compound  case  theory  remark  quadrupole coupling C_Q of ¹¹⁵In [MHz]
amorphous InGaZnO4 (a-InGaZnO4)  In atom (bonded to 6 O; 2.70 Å from the defect) at interstitial H (charge -1; as a hydroxyl; nearest metals Zn at 2.6 Å, Zn at 2.7 Å, In at 2.7 Å, In at 2.9 Å and Zn at 3.4 Å)  HSE06 on r2SCAN geometries  such values missed their lab check, which had only other elements; a learned potential made the glass; it may ionize in a larger cell; metals trap two of the electrons, and in HSE06 such forms are almost never as stable as charge +1  -279